DFT results

We ran r²SCAN on BaTiP₂ [R3̄m, no. 166] (on the lattice of BaZrP2) and found that its average distance from each atom to its closest neighbor is 2.805 Å and its average of the 6 shortest interatomic distances from the Ti site is 2.653 Å.